First-principles data

r2SCAN ΔSCF predicts that Na on Zn's site next to S on O's site in wurtzite ZnO (space group P63mc) (charge +1, atom: O with 1 S at 1.73 Å, 2 Zn at 2.06 to 2.08 Å and 1 Na at 2.19 Å, 1.6 Å from the defect) (remark: such values missed their lab check) has a core-level O 1s binding-energy shift (relative to the perfect crystal) of 1.53 eV, an initial-state part of the O 1s shift (relative to the perfect crystal) of 1.52 eV and a final-state (screening) part of the O 1s shift (relative to the perfect crystal) of 0.01 eV.
GGA-PBEsol predicts that randomly distributed substitutional Mg on Ir sites in Ir (space group Fm-3m) (2.9 per 100 lattice sites) has a density of states at the Fermi level of 0.88 states/(eV atom).
HSE06 + transition-state theory with r2SCAN prefactors gives O-vacancy defect in a-InGaZnO4 cooled at 270 K ps⁻¹ (168-atom sample no. 6) (remark: a learned potential made the glass; not checked against measurements) a log10 of the diffusivity's Arrhenius prefactor in cm²/s (charge +2, 100 to 400 °C) of -1.2.
HSE gives C interstitial defect in the vicinity of the nitrided SiO2/4H-SiC{0001} polar-face interface (0.4 Å into the 4H-SiC from interface 1, the Si face, (0001), of 4H-SiC against nitrided SiO2, bonded to 4 Si at charge +2, bonded to 4 Si at charge -2) (remark: one site in one model; the defect moves or rebonds away from this site; a charge may be bound only by the small cell; its depth differs with its charge; this method missed its lab check) an effective correlation energy U (charge +1) of 0.73 eV.